monoclinic SrPb5Te6 in #12, +3% biaxial strain parallel to (010) by MS-B86bl -> theoretical minimum direct band gap 1.126 eV
orthorhombic AgAlO2 in #33 by DFT-r2SCAN -> theoretical minimum direct band gap 1.493 eV